DFT results

## orthorhombic NbPd₂ in Immm, no. 71
r²SCAN results
lattice constant a: 2.832 Å
lattice constant b: 3.924 Å
lattice constant c: 8.412 Å

## tetragonal Hg₄ZnSe₅ in I4̄m2, no. 119
HISS results
computed widest gap near the Fermi level: 0.523 eV
computed gap between filled and empty levels: 0.523 eV

## monoclinic La₃Pd₅Si in C2/m, no. 12, Cu at the Pd position (CuPd) (12-fold site), substituted fraction x = 1/20
SCAN+rVV10 results
remark: doubtful: it includes the strain energy of another functional's geometry
substitution energy: 1.16 eV

## monoclinic scandium orthovanadate in C2/c, no. 15, Bi at the vanadium position (Bi_V), substituted fraction x = 1/4
r²SCAN results
remark: doubtful: two programs disagree under PBEsol
substitution energy: 6.67 eV

## Hf2CoAl3 in P63/mmc, neutral Hf vacancy, 36-atom cell
r²SCAN results
density of states within about 0.4 eV of the Fermi level: 0.615 states/eV per atom
spin polarisation near the Fermi level: 12.79 %
largest spin moment on one atom: 1.168 μB

## hexagonal Sc₃RuAl₃Sn₂ in P6̄2m, no. 189
GGA-PBEsol results
bulk modulus: 93 GPa

## tetragonal ZrVAg in P4/nmm, no. 129, (1 0 1) face, t_film = 11.8 Å
MS-B86bl results
work function: 3.76 eV

## rhombohedral Sc₃Cu₇Zn₂ in R3̄m, no. 166
GGA-PBEsol results
density of states within about 0.4 eV of the Fermi level: 0.673 states/eV per atom
shear modulus (Hill average): 48.24 GPa
Young's modulus (Hill average): 127.8 GPa
elastic constant C11: 183.1 GPa
elastic constant C12: 91.72 GPa
elastic constant C13: 83.64 GPa

## Cd4ZnS4Se in Imm2
HSE results
computed smallest direct gap: 1.977 eV

## Hf2Ni12P7 in P-6, W substituting for Hf (18-fold site), 1 in 4
GGA-PBEsol results
substitution energy: 3.27 eV

## monoclinic Pd₂Cu₅ in C2/m, no. 12
PET-OMat-S (machine-learned potential) results
formation energy: -0.10 eV/atom

## Co2Sb3 in R-3c
LDA results
density of states within about 0.2 eV of the Fermi level: 0.818 states/eV per atom

## Cs4Pd2TeSe3 in Pm
MACE-MPA-0 (machine-learned potential) results
formation energy: -0.87 eV/atom

## tetragonal Ag₃CuAl₃ in I4mm, no. 107, (1 1 0) face, t_film = 6.3 Å
r2SCAN+rVV10 results
surface energy: 1.22 J/m2

## monoclinic Bi₄STe₂Se₃ in Cm, no. 8
GFN1-xTB (tight binding) results
shear modulus (Hill average): 21.32 GPa
Young's modulus (Hill average): 56.60 GPa
highest zone-centre vibration of the computed cell: 261.6 cm⁻¹
energy of mixing from Bi4STe5 and Bi4SSe5 in the Cm structure: -4.508 meV/atom
Poisson's ratio (Hill average): 0.327

## Cu3Au-type NbIr₃, W at the Nb position (WNb), substituted fraction x = 1/8
PET-OMat-S (machine-learned potential) results
substitution energy: 1.05 eV